DFT results

Task: estimate the r2SCAN result for Y₄P₂Se₃ [P-6m2, No. 187].
Answer: formation energy -1.62 eV atom⁻¹

Q: What does r2SCAN give for Mo₄Nb₃ [C2/m, No. 12] (remark: doubtful: it includes the strain energy of another functional's geometry)?
A: The formation energy is -0.11 eV atom⁻¹.